DFT results

amorphous TiO<sub>2</sub> with 4.1 OH per nm² after the reaction O-H* + Ru(C<sub>6</sub>H<sub>6</sub>)(chd) → O-Ru(C<sub>6</sub>H<sub>6</sub>)(chd·H)*, H2 adsorbed, cell footprint 1.46 nm² by HSE06-D3(BJ)//r2SCAN+rVV10 (remark: not checked against measurements; one patch of a glass that a learned potential made) → molecular adsorption energy (negative if bound) -0.12 eV
bare Rh(111), bis(ethylcyclopentadienyl)ruthenium adsorbed on a full inhibitor layer of (dimethylamino)trimethylsilane (bound by SiMe3(NMe2) → SiC5H14N* + ½ H2; 2.0 per nm²), less one molecule per cell,, 0.99 nm² cell by optB88-vdW//r2SCAN+rVV10 (remark: not checked against measurements; crowded by its periodic images; its electronic state is in doubt; r2SCAN+rVV10's magnetism here may be an artefact) → molecular adsorption energy (negative if bound) -1.23 eV
surface-hydroxylated (-111)-oriented monoclinic HfO<sub>2</sub> carrying 2.3 terminally bound and 2.3 bridged OH per nm², tricarbonyl(2,3-dimethylbutadiene)ruthenium adsorbed, cell footprint 1.31 nm² by optB88-vdW//r2SCAN+rVV10 (remark: not checked against measurements) → molecular adsorption energy (negative if bound) -1.09 eV
amorphous Si3N4 with 4.3 NH2 and 4.3 NH per nm², carrying the product of N-H* + Ru(dmpd)2 → N-Ru(dmpd)* + Hdmpd, H2 adsorbed, 1.16 nm² cell by ωB97M-V//r2SCAN+rVV10 (remark: not checked against measurements; one patch of a glass that a learned potential made; the precursor's own reaction is doubtful; the slab has a lower form) → molecular adsorption energy (negative if bound) -0.22 eV
(0001) face of ruthenium with atomic oxygen adsorbed in one of every four hcp hollows (2×2 periodicity), bis(ethylcyclopentadienyl)ruthenium adsorbed on a full inhibitor layer of (dimethylamino)trimethylsilane (bound by SiMe3(NMe2) → SiC3H9* + C2H6N*; 1.1 per nm²), less one molecule per cell,, cell footprint 1.76 nm² by rev-vdW-DF2//r2SCAN+rVV10 (remark: not checked against measurements) → molecular adsorption energy (negative if bound) -1.21 eV
Co(0001), with a full layer of H in fcc hollows, MoO2Cl2 adsorbed, 0.84 nm² cell by optB88-vdW//r2SCAN+rVV10 (remark: not checked against measurements) → molecular adsorption energy (negative if bound) -0.51 eV
W(110) (clean surface), H2 adsorbed on a full inhibitor layer of trimethylamine (bound by NMe3 → C3H8N* + ½ H2; 3.4 per nm²), cell footprint 1.48 nm² by r2SCAN+rVV10 (remark: this method missed its lab check on layers' densities and losses) → molecular adsorption energy (negative if bound) -0.06 eV
a-SiO<sub>2</sub> with an OH site density of 4.1 sites/nm², (cyclopentadienyl)tris(dimethylamido)zirconium adsorbed on a full inhibitor layer of (dimethylamino)trimethylsilane (bound by SiMe3(NMe2) + H* → SiC3H9* + C2H7N; 2.8 per nm²), less one molecule per cell,, cell footprint 1.45 nm² by r2SCAN+rVV10 (remark: not checked against measurements; one patch of a glass that a learned potential made; the slab has a lower form) → molecular adsorption energy (negative if bound) -0.74 eV
Cu(111) (clean surface), Si(NCO)4 adsorbed on a full inhibitor layer of aniline (bound by aniline → C6H6N* + ½ H2; 5.4 per nm²), less one molecule per cell,, cell footprint 1.48 nm² by optB88-vdW//r2SCAN+rVV10 (remark: not checked against measurements) → molecular adsorption energy (negative if bound) -0.61 eV
clean (100)-oriented TiN surface, (cyclopentadienyl)tris(dimethylamido)zirconium adsorbed on a full inhibitor layer of butanethiol (bound by BuSH → C4H9S* + ½ H2; 5.6 per nm²), less one molecule per cell,, cell footprint 1.78 nm² by r2SCAN+rVV10 (remark: not checked against measurements; its electronic state is in doubt; the reference layer relaxed to a lower form) → molecular adsorption energy (negative if bound) -0.64 eV
m-ZrO<sub>2</sub>(-111) hydroxylated with 4.5 bridging OH nm⁻², tetrakis(dimethylamido)zirconium adsorbed on a full inhibitor layer of aniline (bound by aniline + OH* → C6H6N* + H2O; 2.3 per nm²), less one molecule per cell,, cell footprint 1.33 nm² by rev-vdW-DF2//r2SCAN+rVV10 (remark: not checked against measurements) → molecular adsorption energy (negative if bound) -1.59 eV
amorphous Al2O3 with 7.2 F per nm², bis(cyclopentadienyl)ruthenium adsorbed, 1.11 nm² cell by HSE06-D3(BJ)//r2SCAN+rVV10 (remark: not checked against measurements; one patch of a glass that a learned potential made; the slab has a lower form) → molecular adsorption energy (negative if bound) -1.09 eV
hydroxylated (0001) surface of hexagonal La<sub>2</sub>O<sub>3</sub> with 10.0 OH groups per nm², bis(ethylcyclopentadienyl)ruthenium adsorbed on a full inhibitor layer of aniline (bound by aniline + OH* → C6H6N* + H2O; 3.3 per nm²), cell footprint 1.20 nm² by r2SCAN+rVV10 (remark: not checked against measurements; the slab has a lower form; the surface has many forms, and lower ones may exist) → molecular adsorption energy (negative if bound) -0.79 eV
amorphous MoO3 with 4.1 OH per nm² (a model of molybdenum's native oxide), carrying the product of Mo(MeCp)(CO)2(NO) → Mo(MeCp)(CO)(NO)* + CO, H2 adsorbed, cell footprint 1.46 nm² by optB88-vdW//r2SCAN+rVV10 (remark: not checked against measurements; one patch of a glass that a learned potential made; the precursor's own reaction is doubtful) → molecular adsorption energy (negative if bound) -0.11 eV
CoSi<sub>2</sub>(111) terminating in a Si-Co-Si sandwich layer, without adsorbates, tetrakis(dimethylamido)hafnium adsorbed on a full inhibitor layer of butanethiol (bound by BuSH → C4H9S* + H*; 3.6 per nm²), cell footprint 1.10 nm² by optB88-vdW//r2SCAN+rVV10 (remark: not checked against measurements) → molecular adsorption energy (negative if bound) -1.12 eV
O-precovered Mo(110) (θ = 0.5 ML, threefold hollows, 2×1 structure), tricarbonyl(trimethylenemethane)ruthenium adsorbed on a full inhibitor layer of butanethiol (bound by BuSH → C4H9S* + ½ H2; 5.0 per nm²), cell footprint 1.82 nm² by rev-vdW-DF2//r2SCAN+rVV10 (remark: not checked against measurements) → molecular adsorption energy (negative if bound) -0.48 eV
4H-SiC(0001) with each outermost Si atom capped by a single OH, (cyclopentadienyl)tris(dimethylamido)hafnium adsorbed, cell footprint 0.98 nm² by ωB97M-V//r2SCAN+rVV10 (remark: not checked against measurements; on the hexagonally stacked one of this polytype's two terraces) → molecular adsorption energy (negative if bound) -0.88 eV
Si(100)-(2×1) with Cl-Si-Si-Cl surface dimers (one Cl per dimer atom), bis(cyclopentadienyl)ruthenium adsorbed, cell footprint 1.18 nm² by r2SCAN+rVV10 (remark: not checked against measurements) → molecular adsorption energy (negative if bound) -0.58 eV
distorted bare cubic TaN(100) surface, MoCl5 adsorbed on a full inhibitor layer of bis(dimethylamino)dimethylsilane (bound by SiMe2(NMe2)2 → SiC4H12N* + C2H6N*; 1.3 per nm²), less one molecule per cell,, cell footprint 1.54 nm² by r2SCAN+rVV10 (remark: not checked against measurements; its electronic state is in doubt; the ideal slab's distortion is peculiar to this cell) → molecular adsorption energy (negative if bound) -8.40 eV
Si<sub>0.5</sub>Ge<sub>0.5</sub>(100):OH,H with OH on Si and H on Ge in each dimer, alternating sides along the row, HfCl4 adsorbed on a full inhibitor layer of (dimethylamino)trimethylsilane (bound by SiMe3(NMe2) + H* → SiC3H9* + C2H7N; 3.3 per nm²), less one molecule per cell,, cell footprint 1.22 nm² by optB88-vdW//r2SCAN+rVV10 (remark: not checked against measurements; one random arrangement of the alloy) → molecular adsorption energy (negative if bound) -1.14 eV
OH-terminated wz-CoO(0001), 5.7 bridge-bonded OH per nm², a model for cobalt's native oxide, tetrakis(dimethylamido)hafnium adsorbed on a full inhibitor layer of 3-hexyne (bound by hexyne + H* → C6H11*; 2.8 per nm²), cell footprint 1.40 nm² by optB88-vdW//r2SCAN+rVV10 (remark: not checked against measurements; this method nearly closes the oxide's gap) → molecular adsorption energy (negative if bound) -0.80 eV